Computed values

Co<sub>4</sub>Fe<sub>5</sub> (1 1 0) surface (No. 139), film 17.8 angstroms in thickness by PBEsol → mean nearest-neighbour distance 2.403 Å, slab thickness d between the centres of the outermost atoms 15.85 Å, minimum atomic pair distance r<sub>min</sub> 2.340 Å